{"compound": "Mo", "space_group": "Im-3m", "system": "Al-B pair (Al on Mo's site and interstitial B), 108-site supercell, 3.51 Å apart, sharing 2 host neighbours, B beside 6 Mo", "method": "RPBE on rescaled r²SCAN geometries", "remark": "not checked against measurements; too high if a lone guest has a lower form; the interaction reaches far, so further shells and periodic images may matter", "E_bind (> 0 attractive, < 0 repulsive) [eV]": 0.112}
{"compound": "CuAl2", "space_group": "I4/mcm", "system": "interstitial N paired with Ti substituting for Al, θ-phase, 96 lattice sites per supercell, pair distance 3.74 Å, sharing 1 host neighbour, N sitting next to 4 Al atoms", "method": "PBEsol on rescaled r²SCAN geometries", "remark": "not checked against measurements", "E_bind (> 0 attractive, < 0 repulsive) [eV]": -0.037}
{"compound": "Ru", "space_group": "P63/mmc", "system": "Al-P pair (Al on Ru's site and P on Ru's site), 96-site supercell, 3.81 Å apart, on lattice sites 3.79 Å apart, sharing 4 host neighbours", "method": "RPBE on rescaled r²SCAN geometries", "remark": "the same calculation in r2SCAN missed its lab check on indium's pairs in Cu and Ag; the interaction reaches far, so further shells and periodic images may matter", "E_bind (> 0 attractive, < 0 repulsive) [eV]": -0.004}
{"compound": "Cu", "space_group": "Fm-3m", "system": "Mn-Ti complex formed by replacing two Cu atoms with one Mn and one Ti, 108-site supercell, pair separation 3.56 Å, lattice-site separation 3.57 Å, 4 common host neighbors", "method": "r²SCAN", "remark": "this method missed its lab check on indium's pairs in Cu and Ag", "E_bind (> 0 attractive, < 0 repulsive) [eV]": 0.039}